Compound, System, Theory, Remark, Energy relative to Ab Ba stacking [meV per unit cell]
antiparallel bilayer of boron phosphide in Ab Cb stacking, "stacking listed bottom to top, anions in uppercase", r²SCAN+rVV10, not checked against measurements, -41.44